[r2SCAN meta-GGA] low-density amorphous InGaZnO₄ (5.53 g/cm³), O atom (bonded to 2 In and 1 Zn; 3.99 Å from the defect) at interstitial H (charge +1; as a hydroxyl; nearest metals In at 2.6 Å, In at 2.6 Å, Zn at 2.8 Å, Ga at 3.0 Å and Ga at 3.0 Å) (remark: not checked against measurements; a learned potential made the glass; without the cell's charged background, about 0.2 eV higher per unit of positive charge; with the core hole its sign may differ): initial-state O 1s binding-energy shift (relative to its element's mean in the defect-free film) = -0.13 eV, initial-state O 1s binding-energy shift (relative to the same atom without the defect) = 0.28 eV
[HSE06-D3(BJ)//r2SCAN+rVV10 with a CCSD(T) cluster correction] α-cristobalite SiO2(101) with 4.9 single silanols per nm², etch step (*CH2)SiF2(CH3) + HF(g) + NH3(g) → *CH3 + NH3(g) + SiF3(CH3)(g) (HF breaking the last Si-C back bond, with NH3 as the proton's relay), 1.63 nm² cell (remark: not checked against measurements): reaction energy (from the separated reactants to the separated products) = -1.14 eV, reaction energy (from the separated reactants to the adsorbed products, before desorption) = -2.14 eV, desorption energy of both gaseous products = 1.00 eV
[HISS] beta-trisilicon tetranitride, H in an interstitial position (Hᵢ), spin magnetic moments of 0 and 1 μB in charge states +1 and 0, respectively, metastable in charge state 0 (remark: one charge is never the lowest (negative U)): mass-weighted displacement ΔQ between the charge states (+1/0) = 2.02 amu^½ Å, largest displacement of an atom between the charge states (+1/0) = 0.19 Å
[HSE06-D3(BJ)//r2SCAN+rVV10 with a ωB97M-V cluster correction] dimerized Si(100)-(2×1) slab bearing one OH per dimer along one side of the row and one H per dimer along the other, reaction O-H* + MoO2Cl2 → O-MoO2Cl* + HCl, surface cell area 1.18 nm² (remark: r2SCAN+rVV10 missed its lab check on barriers): transition-state energy (relative to the separated reactants) = -0.33 eV
[HSE06 ΔSCF on r2SCAN+rVV10 geometries] hydroxylated monoclinic ZrO2(-111), with 4.5 bridging OH per nm², C atom (in C5H7O2; bonded to O and 2 C; one of 2 alike) of reacted acetylacetone (enol) (split into C5H7O2 (on Zr) and H (on O)), coverage 0.75 per nm² (remark: not checked against measurements; other products may be lower; less sure, as electrons probably drifted into a level that the hole pulls down): core-level C 1s binding-energy shift (relative to C bonded to O and 2 C in gaseous Hacac, 1.25, 1.43 and 1.50 Å from its heavy neighbours) = -1.13 eV
[ωB97M-V/C-PCM//B3LYP-D4] aqueous cleavage of the Si-N bond of Si(OH)2-NH in the ring Si(OH)2NH(SiH2NH)2 (a cluster model of silicon nitride) by F⁻, 3 additional explicit H₂O, etchant at 1 mol L⁻¹, associative reaction path (remark: this method missed its lab check; in ωB97M-V/SMD it lies below a neighboring minimum, so is no barrier from that side): Gibbs energy of the third transition state relative to the separated reactants (Si-N breaks and H transfer, 25 °C) = 58.6 kJ/mol
[LAK on r2SCAN geometries] non-crystalline In–Ga–Zn oxide with [In]:[Ga]:[Zn] = 1:3:6, Zn atom (bonded to 4 O; 3.89 Å from the defect) at interstitial H (charge +1; as a hydroxyl; nearest metals Ga at 2.4 Å, Zn at 2.6 Å, Zn at 2.7 Å, Zn at 2.8 Å and Ga at 3.2 Å) (remark: such values missed their lab check; a learned potential made the glass): quadrupole coupling C_Q of ⁶⁷Zn = 16.0 MHz
[HSE06 hybrid DFT] 4H-carborundum, Ga substituting for Si (Ga(Si)), 4H polytype, charge 0, spin 1/2, on the hexagonal site of Si, about C1 symmetry, nucleus: Si with 4 C at 1.87 to 1.90 Å, 4.86 Å from the atom with the most spin (remark: rough, as it's sensitive to the k-mesh; the isotropic part lacks core polarization): isotropic ²⁹Si hyperfine coupling a = 16.5 MHz, axial ²⁹Si hyperfine coupling b (A∥ = a + 2b) = -2.96 MHz
[transition-state theory on CCSD(T)//PBE0-D3(BJ)] gas-phase reaction SiCl4 + H2S → SiCl3(SH) + HCl (remark: not checked against measurements; the barrier from the reactants' complex may be much higher): log10 of the rate per molecule in s⁻¹ under 100 Pa of the co-reactant (200 °C) = -15.8, log10 of the rate per molecule in s⁻¹ under 100 Pa of the co-reactant (300 °C) = -12.5, log10 of the rate per molecule in s⁻¹ under 100 Pa of the co-reactant (400 °C) = -10.1
[r2SCAN meta-GGA] polar orthorhombic (Pca21) Hf0.5Zr0.5O2 with Sr on 3.12% of the cation sites and compensating vacancies on 1.56% of the O sites, (001) film at -2% biaxial strain, one quasi-random Zr16Hf15SrO63 cell (remark: not checked against measurements): mean static permittivity (at fixed strain) = 22.2, static permittivity normal to the film (at fixed strain) = 24.5, mean optical permittivity = 4.83, static permittivity along the long axis a (at fixed strain) = 19.4, static permittivity along b (at fixed strain) = 22.6, static permittivity along the polar axis c (at fixed strain) = 24.5
[r2SCAN+rVV10] AlN in the flat-layer P6_3/mmc-type hexagonal structure (planarity imposed), 16.7% of cation sites occupied by Y, ε_xx = ε_yy = -2% referred to the wurtzite phase's (0001) plane, one SQS realization, Al₄₀Y₈N₄₈ (remark: not checked against measurements): lattice constant a = 3.159 Å, lattice constant c = 4.912 Å
[rev-vdW-DF2] (CH₃)₃CNH* → (CH₃)₃CN* + H* on the Si-terminated tetragonal MoSi₂(112) surface (remark: not checked against measurements): reaction energy (each species adsorbed separately) = -0.22 eV
[rev-vdW-DF2//r2SCAN+rVV10] amorphous Al₂O₃ with 7.2 OH per 100 Å² of surface, reaction MoO2Br2 → MoO2Br* + Br*, surface cell area 1.11 nm² (remark: not checked against measurements; one patch of a glass that a learned potential made; other bonds change too; the slab has a lower form): reaction energy (from the separated reactants to the adsorbed products, with the surface annealed) = -1.20 eV
[r2SCAN-D4//ωB97X-D3(BJ)] gaseous SnCl3(NSi2H6), name: trichloro(disilylamido)tin (remark: not checked against measurements; the ion is at best metastable): adiabatic ionization energy = 9.09 eV
[RPBE//r2SCAN+rVV10] Si0.5Ge0.5(100)-(2×1), with one H on each dimer atom, after replacing 4.9 H per nm² by Br, removal of one surface atom as GeBr4(g), 1.23 nm² cell (remark: not checked against measurements; an upper bound; one random arrangement of the alloy): removal energy (at the easiest site found, with any ligands taken from the surface) = 5.09 eV
[RPBE//rev-vdW-DF2] the reaction Ru(Me-amd)2(CO)* → Ru(Me-amd)2* + CO* on Ru(10-11), Me-amd: N,N'-dimethylacetamidinate (remark: this method puts whole depositions too far uphill): reaction energy (each species adsorbed separately) = -0.38 eV